Simulation summary

When the (Zn_Al–Ge_Al) defect complex in AlN (charge +1, spin 1/2, about C1 symmetry, nucleus: Zn with 4 N at 1.95 to 2.22 Å, part of the defect, 2.22 Å from the atom with the most spin) is calculated with DD-PBE0 on HSE06 geometries (remark: the isotropic part lacks core polarization), the ⁶⁷Zn Fermi contact parameter a is -52.4 MHz and the Zn-67 anisotropic HFCC A_dip (A∥ = A_iso + 2A_dip) is 8.80 MHz.
When the (Zn_Sn–N_O) defect complex in rutile SnO₂ in P4₂/mnm, #136 (charge -2, spin 1/2, about C2v symmetry, nucleus: Zn with 1 N at 2.06 Å and 5 O at 2.06 to 2.14 Å, part of the defect, 2.06 Å from the atom with the most spin) is calculated with DD-PBE0 on HSE06 geometries (remark: the isotropic part lacks core polarization), the ⁶⁷Zn Fermi contact parameter a is -18.7 MHz and the Zn-67 anisotropic HFCC A_dip (A∥ = A_iso + 2A_dip) is -0.74 MHz.
When the Os_Zn defect in ZnO (charge +1, spin 3/2, about Cs symmetry, nucleus: Zn with 4 O at 1.95 Å, 3.47 Å from the atom with the most spin, mean of 2 alike) is calculated with HSE06 hybrid DFT (remark: the ground state is unsure; the isotropic part lacks core polarization), the ⁶⁷Zn Fermi contact parameter a is 5.69 MHz and the Zn-67 anisotropic HFCC A_dip (A∥ = A_iso + 2A_dip) is 0.49 MHz.
When the (V_Al–Zn_Al) defect complex in alpha-Al₂O₃ in R-3c, #167 (charge -1, spin 3/2, about C1 symmetry, nucleus: Zn with 6 O at 1.93 to 2.18 Å, part of the defect, 4.69 Å from the atom with the most spin) is calculated with r²SCAN on HSE06 geometries (remark: the ground state is unsure; the isotropic part lacks core polarization), the ⁶⁷Zn Fermi contact parameter a is -10.7 MHz and the Zn-67 anisotropic HFCC A_dip (A∥ = A_iso + 2A_dip) is 2.75 MHz.